First-principles data

Crystal	Method	Remark	Result
cubic GaSb (110) on rhombohedral RbTmS2 (10-14)	r2SCAN+rVV10	-	work of separation 0.387 J/m2; minimum interfacial distance 2.46 Å; interface dipole potential step ΔV 1.33 eV
Fm-3m DyH2(110) on F-43m ZnS(110)	r2SCAN+rVV10	this method failed a lab check: work of separation	work of separation 1.57 J/m2
Fm-3m Pt(100) on P4/mmm MnPd(001)	r2SCAN+rVV10	-	work of separation 6.13 J/m2; minimum interfacial distance 2.64 Å; work function of Pt minus that of MnPd 1.36 eV
tetragonal Zr3GeO8 (101) on hexagonal BaNiO3 (10-10)	r2SCAN+rVV10	-	work of separation 1.47 J/m2; minimum interfacial distance 2.22 Å; interface dipole potential step ΔV 2.51 eV
rock-salt LaBi (100) on cubic K2O (110)	r2SCAN+rVV10	this method failed a lab check: work of separation	work of separation 0.941 J/m2
rutile IrO2 (110) on marcasite-type NiSb2 (101)	r2SCAN+rVV10	-	work of separation 1.78 J/m2; minimum interfacial distance 1.95 Å; work function of IrO2 minus that of NiSb2 1.33 eV
hexagonal BN (0001) on hexagonal CdS (10-10), coincidence cell 2	r2SCAN+rVV10	-	work of separation 0.271 J/m2; minimum interfacial distance 3.25 Å; interface dipole potential step ΔV -0.393 eV
cubic Ca (100) on tetragonal WO3 (001)	r2SCAN+rVV10	this method failed a lab check: work of separation	work of separation 4.06 J/m2